Simulation summary

Q: What does PBEsol+DMFT give for alpha-Sr2VO4 (space group I4/mmm)?
A: The largest paramagnetic-state d-shell local moment at long times is 0.684 μB and the max. instantaneous d moment is 1.575 μB.

Q: What does DFT-HSE06 give for an As_Cu center in wurtzite-stannite Cu₂CdSiS₄ (1 in 8) (remark: doubtful: it includes the strain energy of another functional's geometry)?
A: The energy of substitution is 3.00 eV.

Task: estimate the DFT-PBEsol result for a (110) thin film of Hf₃MoRu₂ (about 11 Å thick, with Fe for the outermost Ru).
Answer: mean density of states in a window of roughly ±0.2 eV centred on EF 1.071 states/eV per atom, near-EF spin polarization -11.52 % and maximum local spin moment 1.320 μB

Task: estimate the DD-r2SCANH result for distrontium diphosphate (space group C2/m).
Answer: calculated largest gap near EF 9.010 eV and calculated E_LUMO − E_HOMO 9.010 eV